Computed values

* low-density amorphous InGaZnO<sub>4</sub> (5.24 g/cm³), O atom (neighbours Zn at 2.01 Å (which has 4 O), Zn at 2.01 Å (4 O), In at 2.15 Å (6 O), In at 2.24 Å (6 O); 2.38 Å from the defect) at an O vacancy (charge +2; the missing O was bonded to 2 In and 1 Zn; nearest metals In at 2.0 Å, In at 2.1 Å, Zn at 2.3 Å, Ga at 3.1 Å and Zn at 3.2 Å): r2SCAN ΔSCF (remark: not checked against measurements; a learned potential made the glass; includes a lasting rearrangement of the glass; without the cell's charged background, about 0.2 eV higher per unit of positive charge) O 1s binding energy relative to the average for oxygen in the defect-free film 0.34 eV
* Al<sub>2</sub>O<sub>3</sub>-covered, cation-terminated In<sub>0.5</sub>Ga<sub>0.5</sub>As(001), O atom (bonded to 2 Al at 1.74 to 1.79 Å and 1 Ga at 1.92 Å; 0.6 Å into the amorphous Al2O3 from the interface) in a stack: PBEsol ΔSCF on HSE06 geometries (remark: atoms' shifts narrowly missed their lab check; one small model of the interface; the alloy is an ordered stand-in) O 1s CLS vs. mean BE inside a-Al<sub>2</sub>O<sub>3</sub> 0.06 eV, initial-state O 1s CLS (vs. a-Al<sub>2</sub>O<sub>3</sub> interior average) 0.66 eV, electronic relaxation contribution to the O 1s BE shift from the average over interior oxygen atoms of the amorphous Al<sub>2</sub>O<sub>3</sub> -0.60 eV
* a-In-Ga-O (cation ratio In:Ga = 2:1), O atom (of a hydroxyl; neighbours Ga at 1.94 Å (which has 5 O), In at 2.33 Å (6 O), In at 2.62 Å (4 O); H at 1.012 Å; 1.01 Å from the defect) at interstitial H (charge -1; as a hydroxyl; nearest metals Ga at 2.4 Å, In at 2.5 Å, Ga at 2.6 Å, In at 2.6 Å and In at 2.7 Å): HSE06 ΔSCF on r2SCAN geometries (remark: a learned potential made the glass; metals trap two of the electrons, and in HSE06 such forms are almost never as stable as charge +1; without the cell's charged background, about 0.2 eV higher per unit of positive charge) O 1s binding energy relative to the average for oxygen in the defect-free film 0.46 eV
* amorphous In2O3, O atom (neighbours In at 2.06 Å (which has 6 O), In at 2.11 Å (6 O), In at 2.17 Å (5 O)), defect-free, quenched sample 3: HSE06 ΔSCF on r2SCAN geometries (remark: not checked against measurements; a learned potential made the glass) O 1s binding energy relative to the average for oxygen in the defect-free film -0.49 eV
* SiO2 on Si(001) (model 2), O atom (bonded to 2 Si at 1.61 to 1.64 Å with an angle of 148°; 2.6 Å from the defect's centre; 0.4 Å into the amorphous SiO2 from the interface) at interstitial H (charge +1; 0.2 Å into the Si from the interface) in a stack: HSE06 ΔSCF (remark: atoms' shifts narrowly missed their lab check; one small model of the interface; includes a wider rearrangement of the stack; atoms move off their sites) change in the same atom's O 1s binding energy on introducing the defect 1.05 eV
* TiN(001)–monoclinic HfO<sub>2</sub>(010)–TiN(001) sandwich structure, O atom (bonded to 2 Hf at 1.99 to 2.01 Å and 1 Ti at 2.36 Å; 2.0 Å from the defect's centre; 2.3 Å into the monoclinic HfO2(010) from the electrode's outer plane) at an O vacancy (4.2 Å into the monoclinic HfO2(010) from the electrode's outer plane) in a stack: PBEsol ΔSCF on r2SCAN geometries (remark: atoms' shifts narrowly missed their lab check; one small model of the interface; the stack has a lower, rebuilt form; atoms move off their sites) change in the same atom's O 1s binding energy on introducing the defect 0.19 eV, O 1s core-level shift in the initial-state approximation, with respect to the same atom in the absence of the defect 0.42 eV, final-state (screening) contribution to the O 1s binding energy shift relative to the same atom in the defect-free structure -0.23 eV
* a-In-Zn-O (cation ratio In:Zn = 1:3), O atom (neighbours Zn at 1.88 Å (which has 3 O), Zn at 1.94 Å (3 O), Zn at 1.94 Å (4 O), Zn at 2.07 Å (5 O); 2.75 Å from the defect) at an O vacancy holding one H (charge +1; as H on metal; the missing O was bonded to 2 In and 1 Zn; nearest metals Zn at 1.8 Å, In at 2.1 Å, Zn at 2.7 Å, In at 2.7 Å and Zn at 2.9 Å): HSE06 ΔSCF on r2SCAN geometries (remark: not checked against measurements; a learned potential made the glass; includes a lasting rearrangement of the glass; without the cell's charged background, about 0.2 eV higher per unit of positive charge) O 1s binding energy relative to the average for oxygen in the defect-free film 0.37 eV
* a-In-Ga-O (cation ratio In:Ga = 1:1), O atom (of a hydroxyl; neighbours Ga at 1.89 Å (which has 4 O), In at 2.30 Å (6 O), In at 2.46 Å (5 O); H at 0.980 Å; 0.98 Å from the defect) at interstitial H (charge -1; as a hydroxyl; nearest metals Ga at 2.4 Å, In at 2.6 Å, In at 2.7 Å, Ga at 2.8 Å and Ga at 2.9 Å): LAK ΔSCF on r2SCAN geometries (remark: a learned potential made the glass; the structure isn't a minimum in HSE06; metals trap two of the electrons, and in HSE06 such forms are almost never as stable as charge +1; includes a lasting rearrangement of the glass; without the cell's charged background, about 0.2 eV higher per unit of positive charge) O 1s binding energy relative to the average for oxygen in the defect-free film 2.34 eV
* alpha-quartz SiO2 (P3221), Sn on Si's site next to interstitial O, charge 0, atom: O with 1 O at 1.52 Å and 1 Sn at 1.97 Å, part of the defect: PBEsol ΔSCF on r2SCAN geometries (remark: such values missed their lab check; less sure, as charge may have moved towards the hole) O 1s core-level binding energy shift from the defect-free crystal 0.41 eV
* monoclinic HfO<sub>2</sub>(001) slab supported on non-crystalline SiO<sub>2</sub>, O atom (bonded to 4 Hf at 2.09 to 2.44 Å; 2.7 Å from the defect's centre; 2.5 Å into the monoclinic HfO2 from the interface) at an O vacancy (charge -2; 1.8 Å into the monoclinic HfO2 from the interface) in a stack: r2SCAN ΔSCF on HSE06 geometries (remark: atoms' shifts narrowly missed their lab check; one small model of the interface) O 1s binding energy shift with respect to the average peak position within the monoclinic HfO<sub>2</sub> without the defect -0.58 eV
* argutite (GeO<sub>2</sub>), Zr-on-Ge substitution, charge 0, atom: O with 2 Ge at 1.86 to 1.87 Å and 1 Zr at 2.04 Å, 2.0 Å from the defect: r2SCAN ΔSCF (remark: such values missed their lab check) O 1s core-level binding energy shift from the defect-free crystal -0.35 eV, initial-state contribution to the O 1s core-level shift relative to the perfect crystal -0.38 eV, ΔE<sub>B</sub>(O 1s) due to final-state effects (vs. the pristine host) 0.03 eV
* non-crystalline Ga<sub>2</sub>O<sub>3</sub>, O atom (of a hydroxyl; neighbours Ga at 1.85 Å (which has 4 O), Ga at 2.16 Å (5 O); H at 0.985 Å; 0.99 Å from the defect) at an O vacancy holding two H (charge +2; as one H on metal and a hydroxyl; the missing O was bonded to 3 Ga; nearest metals Ga at 1.8 Å, Ga at 1.8 Å, Ga at 2.6 Å, Ga at 3.1 Å and Ga at 3.5 Å): HSE06 ΔSCF on r2SCAN geometries (remark: a learned potential made the glass; without the cell's charged background, about 0.2 eV higher per unit of positive charge) O 1s binding energy relative to the average for oxygen in the defect-free film 1.32 eV
* B4 ZnO, H interstitial, charge +1, atom: O with 1 H at 0.97 Å and 3 Zn at 2.05 Å, 1.0 Å from the defect: HSE06 ΔSCF on r2SCAN geometries (remark: such values missed their lab check; r2SCAN's shift here is over 25% off that measured for like bonds) O 1s core-level binding energy shift from the defect-free crystal 2.50 eV
* amorphous In-Zn oxide (In:Zn = 1:1), O atom (of a hydroxyl; neighbours In at 2.12 Å (which has 5 O), In at 2.18 Å (5 O); H at 0.978 Å; 0.98 Å from the defect) at an O vacancy holding two H (charge +2; as one H on metal and a hydroxyl; the missing O was bonded to 3 In and 1 Zn; nearest metals Zn at 1.9 Å, In at 2.2 Å, In at 2.2 Å, In at 2.7 Å and Zn at 3.3 Å): HSE06 ΔSCF on r2SCAN geometries (remark: a learned potential made the glass; the structure isn't a minimum in HSE06; without the cell's charged background, about 0.2 eV higher per unit of positive charge) O 1s binding energy relative to the average for oxygen in the defect-free film 1.35 eV
* a-In–Ga–Zn–O with cation ratio In:Ga:Zn = 4:2:3, O atom (neighbours Ga at 1.92 Å (which has 4 O), Zn at 1.96 Å (3 O), Zn at 2.00 Å (4 O), Zn at 2.13 Å (4 O); 2.62 Å from the defect) at an O vacancy holding one H (charge +1; as H on metal; the missing O was bonded to 2 In and 2 Zn; nearest metals In at 2.0 Å, Zn at 2.2 Å, In at 2.3 Å, Zn at 2.6 Å and In at 3.4 Å): HSE06 ΔSCF on r2SCAN geometries (remark: not checked against measurements; a learned potential made the glass; without the cell's charged background, about 0.2 eV higher per unit of positive charge) O 1s binding energy relative to the average for oxygen in the defect-free film 0.52 eV
* a-HfO<sub>2</sub>-coated a-Al<sub>2</sub>O<sub>3</sub>, O atom (bonded to 3 Hf at 2.06 to 2.15 Å; 0.7 Å into the amorphous HfO2 from the interface) in a stack: PBEsol ΔSCF on HSE06 geometries (remark: atoms' shifts narrowly missed their lab check; one small model of the interface) O 1s CLS vs. mean BE inside a-HfO<sub>2</sub> 0.05 eV, initial-state O 1s CLS (vs. a-HfO<sub>2</sub> interior average) 0.02 eV, electronic relaxation contribution to the O 1s BE shift from the average over interior oxygen atoms of the amorphous HfO<sub>2</sub> 0.03 eV
* a-Ga-Zn-O (cation ratio Ga:Zn = 2:1), O atom (neighbours Ga at 1.81 Å (which has 4 O), Ga at 1.85 Å (4 O), Ga at 2.17 Å (4 O); 2.59 Å from the defect) at an O vacancy holding one H (charge -1; as H on metal; the missing O was bonded to 3 Ga; nearest metals Ga at 1.4 Å, Ga at 1.6 Å, Ga at 2.2 Å, Ga at 3.4 Å and Zn at 3.4 Å): HSE06 ΔSCF on r2SCAN geometries (remark: not checked against measurements; a learned potential made the glass; metals trap two of the electrons, and in HSE06 such forms are almost never as stable as charge +1; without the cell's charged background, about 0.2 eV higher per unit of positive charge) O 1s binding energy relative to the average for oxygen in the defect-free film -0.18 eV
* a-In–Ga–Zn–O with cation ratio In:Ga:Zn = 1:3:6, O atom (neighbours Zn at 1.86 Å (which has 4 O), Zn at 1.90 Å (5 O), Zn at 1.92 Å (4 O)), defect-free, quenched sample 1: LAK ΔSCF on r2SCAN geometries (remark: not checked against measurements; a learned potential made the glass) O 1s binding energy relative to the average for oxygen in the defect-free film -0.92 eV
* amorphous In-Zn oxide (In:Zn = 5:1), O atom (neighbours Zn at 1.99 Å (which has 4 O), In at 2.04 Å (4 O), In at 2.19 Å (6 O), In at 2.35 Å (6 O); 3.23 Å from the defect) at an O vacancy holding one H (charge +1; as H on metal; the missing O was bonded to 3 In and 1 Zn; nearest metals In at 2.0 Å, Zn at 2.5 Å, In at 2.6 Å, In at 2.8 Å and In at 3.0 Å): HSE06 ΔSCF on r2SCAN geometries (remark: not checked against measurements; a learned potential made the glass; without the cell's charged background, about 0.2 eV higher per unit of positive charge) O 1s binding energy relative to the average for oxygen in the defect-free film 0.73 eV
* pristine ruthenium (0001) substrate, O atom (in C13H17HfO; bonded to C and Hf, and to Ru of the surface) of reacted Hf(MeCp)2Me(OMe) (split into C13H17HfO (on Ru) and CH3 (on Ru)), coverage 0.63 per nm²: PBEsol ΔSCF on r2SCAN+rVV10 geometries (remark: not checked against measurements; other products may be lower) core-level O 1s binding-energy shift (relative to O bonded to C and Hf in gaseous Hf(MeCp)2Me(OMe), after adding the adsorbate-free surface's work function) 0.36 eV
* beta-Si<sub>3</sub>N<sub>4</sub>, O interstitial neighboring the O interstitial, charge -2, on the N site with 3 Si at 1.73 to 1.74 Å, atom: O with 2 Si at 1.61 to 1.76 Å, part of the defect: r2SCAN ΔSCF (remark: such values missed their lab check) O 1s core-level binding energy shift relative to substitutional O on the N site in charge state +1 -4.34 eV, initial-state term of ΔE<sub>B</sub>(O 1s) (reference: O on the N site, defect charge +1) -4.46 eV, final-state component of the O 1s CLS (vs. O_N with q = +1) 0.12 eV
* hydroxylated (0001) surface of α-Al<sub>2</sub>O<sub>3</sub> with a bridging OH density of 15.3 nm⁻², O atom (in a molecule with no bond to the surface; bonded to C; accepting 2 H bonds from O) of intact adsorbed HCOOH, coverage 0.73 per nm²: HSE06 ΔSCF on r2SCAN+rVV10 geometries (remark: not checked against measurements) ΔE<sub>B</sub>(O 1s) relative to C-bonded O in HCOOH gas -1.98 eV
* a-In–Ga–Zn–O with cation ratio In:Ga:Zn = 3:1:2, O atom (neighbours Zn at 1.89 Å (which has 4 O), Zn at 1.91 Å (5 O), In at 2.10 Å (6 O); 3.59 Å from the defect) at an O vacancy holding one H (charge -1; as H on metal; the missing O was bonded to 3 In and 1 Zn; nearest metals In at 1.7 Å, In at 2.1 Å, In at 2.5 Å, In at 2.7 Å and Zn at 3.7 Å): HSE06 ΔSCF on r2SCAN geometries (remark: not checked against measurements; a learned potential made the glass; it may ionize in a larger cell; metals trap two of the electrons, and in HSE06 such forms are almost never as stable as charge +1; without the cell's charged background, about 0.2 eV higher per unit of positive charge) O 1s binding energy relative to the average for oxygen in the defect-free film -0.89 eV
* a-In–Ga–Zn–O with cation ratio In:Ga:Zn = 1:3:2, O atom (of a hydroxyl; neighbours Zn at 2.13 Å (which has 4 O), In at 2.24 Å (5 O), In at 2.31 Å (5 O); H at 0.974 Å; 0.97 Å from the defect) at interstitial H (charge -1; as a hydroxyl; nearest metals Zn at 2.6 Å, In at 2.6 Å, In at 2.7 Å, Ga at 3.0 Å and Ga at 3.1 Å): LAK ΔSCF on r2SCAN geometries (remark: a learned potential made the glass; metals trap two of the electrons, and in HSE06 such forms are almost never as stable as charge +1; without the cell's charged background, about 0.2 eV higher per unit of positive charge) O 1s binding energy relative to the average for oxygen in the defect-free film 1.37 eV